First-principles data

formula	space group	case	functional	remark	result
m-hafnium oxide	-	calcium–zirconium defect pair (Ca_{Hf}–Zr_{Hf}), charge -1, spin 1/2, about C1 symmetry, nucleus: Ca with 7 O at 2.20 to 2.39 Å, part of the defect, 2.36 Å from the atom with the most spin	HSE06	this charge is never the stable one; the isotropic part lacks core polarization	A_iso(⁴³Ca) -9.33 MHz; anisotropic ⁴³Ca hyperfine constant b (A∥ = a + 2b) -2.45 MHz
H2O2 adsorbed on Rh(111) precovered with 1.9 (EtCp) per nm²	-	1.57 nm² cell	r2SCAN+rVV10//rev-vdW-DF2	the same calculation in rev-vdW-DF2 missed its lab check on clean surfaces; an adsorbed state may be short-lived; the slab's lower magnetic state isn't used; the clean surface's cell may differ in width	ΔΔE_ads vs. clean surface (positive = weaker binding) 0.04 eV
tetragonal (P42/nmc) ZrO2 with Al on 12.5% of the cation sites and compensating vacancies on 3.12% of the O sites, with the dopants clustered on neighbouring sites	-	stress-free, Zr28Al4O62 cell	r²SCAN	not checked against measurements	pseudocubic short-axis length 5.070 Å; second-longest pseudocubic lattice parameter 5.071 Å; largest pseudocubic lattice parameter 5.210 Å
cubic RuAl (ruthenium aluminide)	Pm-3m, cubic	interstitial O paired with Si substituting for Al, CsCl prototype, 108-site cell, d = 1.74 Å, non-overlapping host neighbour shells, O neighbours: 1 Al + 4 Ru	r²SCAN	-	minimum O-Al distance 1.93 Å
gas-phase dissociative electron attachment e⁻ + YCl2(NMe2) → YCl2⁻ + NMe2	-	-	CCSD(T)//ωB97X-D3(BJ)	not checked against measurements	minimum energy thermochemically required for the reaction at 0 K 2.24 eV
zinc-blende GaAs	F-43m	Ga on As's site next to N on As's site, charge 0, Cs symmetry, local vibrational mode: the highest of 3	r²SCAN	the ground state's spin is unsure; a nearby empty level may soften the modes too much; another spin is lower in r2SCAN	harmonic vibrational wavenumber 478 cm-1; harmonic vibrational frequency (64-site supercell, single k-point) 450 cm-1; harmonic vibrational frequency with the defect's ¹⁴N replaced by ¹⁵N 463 cm-1
β-Si3N4(10-10) with 4.5 NH2 and 4.5 NH per nm²	-	surface N atom (bonded to 2 H and Si, and to In of the adsorbate; donating 2 H bonds to N; 0.1 Å above the adsorbate-free surface's top heavy atom) beside intact adsorbed InMe3, coverage 0.76 per nm²	PBEsol ΔSCF on r2SCAN+rVV10 geometries	its lab check passed, but had no case like this	N 1s core ionization energy (relative to the vacuum level of the surface with no adsorbate, calibrated using one experimental peak) 402.43 eV; ΔBE(N 1s) vs. the substrate peak 0.96 eV
second intermediate in In–P bond cleavage of In(OH)2(H2O)-PH2 (InP cluster model) by HF in water	-	6 further explicit waters, etchant at 1 mol/L, a path on which the metal first binds the new group; at this point: with the bond whole and a new group other than water on the metal	B3LYP-D4/C-PCM	-	indium–phosphorus separation along the bond to the leaving group 2.746 Å; d(In–F) of the new bond 2.124 Å; angle subtended at the central atom by the added group and the leaving group 93 degrees